Computed values

diamond cubic Si (Fd-3m), Au on Si's site next to interstitial Li, net spin 3 μB at charge +1 and 2 μB at charge 0 / DD-r2SCAN (remark: the spin is unsure) / total mass-weighted distortion ΔQ (+1/0): 1.10 amu^½ Å / maximum atomic displacement between charge states +1 and 0: 0.06 Å